First-principles data

With harmonic transition-state theory on r²SCAN+rVV10//rev-vdW-DF2, we obtain for N₂H₄* + Cl* → NH₂NH* + HCl* on Mo(110) (5.3 Cl/nm² precoverage) (in-plane cell area 1.12 nm²) (remark: the same calculation in rev-vdW-DF2 missed its lab check on clean surfaces' barriers; an adsorbed state may be short-lived; the layer rearranges into a higher form than its reference, and a lower one may exist) a 300 °C reverse rate constant per site at unit coverages, log10(k/s⁻¹) of 9.8.
Calculations on Re on Zr's site in monoclinic ZrO2 [P21/c] (net spin 2 μB at charge -1 and 1 μB at charge -2, in a metastable form at charge -1) with HISS (remark: one charge is never the lowest (negative U); the spin is unsure; a lower electronic state was found; the host also self-traps holes; such values missed their lab check) yield a vertical emission energy for recombination of a valence band hole with the defect in charge state -2 of 4.50 eV.
Calculations on a surface Si atom (bonded to 3 Si, and to O of the adsorbate; 2.0 Å below the adsorbate-free surface's top heavy atom) beside reacted CO2 (turned into C2H3O2 (with CH3 from the slab, on Si)) on (111)-oriented silicon with its outermost atoms capped 1:1 by CH₃ (surface coverage 0.87 nm⁻²) with PBEsol ΔSCF on r²SCAN+rVV10 geometries (remark: other products may be lower) yield a Si 2p3/2 binding energy (referenced to the vacuum level of the adsorbate-free surface, calibrated to one measured line) of 104.17 eV and an EB(Si 2p3/2) − EB(substrate Si 2p3/2) of 0.97 eV.
Calculations on the etch step CHF3(g) → CF2 (near the surface, with no covalent bond to it) + F (on 1 Al) + H (on 1 O) (CHF3 breaking its C-F bond) on bare alpha-Al₂O₃(0001) (surface area of 1.37 nm² per cell) with rev-vdW-DF2//r²SCAN+rVV10 (remark: not checked against measurements) yield an activation barrier relative to the adsorbed state of 0.56 eV, an energy of the TS referenced to the separated reactants of -0.13 eV and a reverse barrier of 0.03 eV.
With DFT (r2SCAN), we obtain for substitutional F on the O site paired with substitutional F on the O site in Si₂N₂O (disilicon dinitride oxide) [Cmc2₁] (defect charge of 0) a QTAIM charge of a single Si atom 1.4 Å away from the defect centre of 2.52 e, a QTAIM charge of a single Si atom 1.6 Å away from the defect centre of 2.17 e, a QTAIM charge of a single N atom 2.3 Å away from the defect centre of -2.25 e, a QTAIM charge of a single N atom 2.6 Å away from the defect centre of -2.28 e, a QTAIM charge of a single N atom 2.7 Å away from the defect centre of -2.29 e and a QTAIM charge of a single Si atom 2.8 Å away from the defect centre of 3.08 e.
Calculations on a Ga atom (neighbours O at 1.86, 1.87, 1.88 and 1.94 Å; nearest metal Ga at 2.81 Å; 1.96 Å from the defect) at an O vacancy (charge +1; the missing O was bonded to 1 In and 2 Ga; nearest metals Ga at 1.9 Å, Ga at 2.0 Å, In at 2.5 Å, In at 2.9 Å and Ga at 3.2 Å) in non-crystalline In-Ga oxide of metal composition In:Ga = 1:1 with HSE06 on r²SCAN geometries (remark: a learned potential made the glass; it may ionize in a larger cell; this form is never the stable one in HSE06) yield a Ns↑ − Ns↓ in the atom's PAW sphere of 0.013 electrons, a p-orbital spin population in the atom's PAW sphere of 0.028 electrons and a spin-up minus spin-down d occupation in the atom's PAW sphere of 0.014 electrons.
With DFT (r2SCAN), we obtain for Hf₀.₅Zr₀.₅O₂ in the tetragonal P42/nmc phase with 18.8% tin substitution on the cation sublattice (fully relaxed, single Hf₁₃Zr₁₃Sn₆O₆₄ SQS) (remark: the same calculation in r2SCAN+rVV10 missed its lab check; the tetragonal cell is distorted, and is tetragonal only on average; linear only in small fields; functionals disagree widely) a mean strain-clamped static permittivity, electronic plus ionic of 75.9, a lowest principal clamped static permittivity ε^S of 16.8, an intermediate principal low-frequency dielectric constant at constant strain, ionic plus electronic of 58.2 and an ε_max^S (static, largest principal value) of 152.8.
Calculations on randomly placed V vacancies in VSi₂ (vanadium disilicide) [P6₂22] (12.2 defects per 100 lattice sites, i.e. 37% of the V sublattice, static lattice, directionally averaged) with PBEsol + Kubo-Greenwood (remark: not checked against measurements; the host has few or slow carriers, so it may be off severalfold) yield a residual (zero-temperature) resistivity of 202 μΩ·cm and a specific residual resistivity of the defects ρ0/c of 17 μΩ cm per % of sites.
Calculations on the aqueous cleavage of the Si-Si bond of SiH2(OH)-SiH2BH3⁻ (a cluster model of boron-doped silicon) by HF2⁻ (3 additional explicit water molecules, 1 M etchant, associative mechanism) with ωB97M-V/SMD//B3LYP-D4 (remark: this method missed its lab check; no saddle was found, so a constrained structure stands in for it; continuum solvation is poor at so high a charge) yield an electronic energy of the first saddle point (Si–F bond formation) measured from the separated reactants of 7.7 kJ/mol.
With rev-vdW-DF2, we obtain for SiFI adsorbed on Si-terminated Mo3Si(110) (remark: this method missed its lab check) a formation energy with HF(g), SiH₄(g), HI(g) and H₂(g) as reference species of -3.06 eV.
With ωB97X-D3(BJ), we obtain for gaseous YO⁻ (singlet, anion of: yttrium monoxide) an Y–O distance of 1.832 Å.
With transition-state theory on optB88-vdW//r²SCAN+rVV10, we obtain for the reaction O-H* + Hf(OtBu)4 → O-Hf(OtBu)3* + tBuOH (Hf(OtBu)4 = tetrakis(tert-butoxo)hafnium) on a-HfO₂ with a surface OH coverage of 6.7 per nm² (10 Pa gas pressure, 2.39 nm² cell) (remark: r2SCAN+rVV10 missed its lab check on sticking probabilities; one patch of a glass that a learned potential made) an Ea(from adsorbed state, 250 °C) in the Arrhenius rate law of 0.28 eV, a log10 of the rate constant from the adsorbed state in s⁻¹ at 250 °C of 10.6 and a log10 of the reaction probability at 250 °C of 0.0.